Computed values

Q: What does HSE06 give for aluminum-site scandium in alpha-alumina (R3̄c, no. 167) (charge +1, spin 1/2, about C1 symmetry, nucleus: O with 4 Al at 1.89 to 2.07 Å, 2.39 Å from the atom with the most spin)?
A: The local p-channel spin population (PAW-sphere projection) is 0.232 electrons.